an O vacancy with added Cl near the interface of amorphous HfO2 on amorphous In2O3, 1.3 Å into the amorphous In2O3 from interface 1 / HISS (remark: one site in one model; shallow levels aren't counted) / stable charge across the gap of amorphous In2O3: 1 e